First-principles data

Formula & System & Theory & Remark & Core-level O 1s binding energy (from the vacuum level of the adsorbate-free surface, calibrated to one measured line) [eV] & Core-level O 1s binding-energy shift (relative to the substrate's own line) [eV] \\
\hline
a-SiO$_2$ with OH coverage of 4.1 nm⁻² & surface O atom (bonded to Si, and to Hf of the adsorbate; 0.2 Å below the adsorbate-free surface's top heavy atom; one of 3 alike) beside the adsorbed product of the step O-H* + (O)2Hf(NEtMe)2* → (O)3Hf(NEtMe)* + HNEtMe (earlier: Hf(NEtMe)4 binds at O-H and loses NEtMe as HNEtMe, then the grafted group loses NEtMe as HNEtMe to another O-H), at a coverage of 0.69/nm² & PBEsol ΔSCF on r²SCAN+rVV10 geometries & its lab check passed, but had no case like this; one small patch, and a learned potential made the glass; the surface is metastable, as it has a lower form; the product may have lower forms & 537.02 & -1.14 \\
hydroxylated monoclinic HfO2(-111), with 2.3 terminal OH and 2.3 bridging OH per nm² & surface O atom (bonded to 3 Hf, and to B of the adsorbate; 1.0 Å below the adsorbate-free surface's top heavy atom) beside intact adsorbed BF3, coverage 0.76 per nm² & HSE06 ΔSCF on r²SCAN+rVV10 geometries & its lab check passed, but had no case like this & 536.72 & 1.52 \\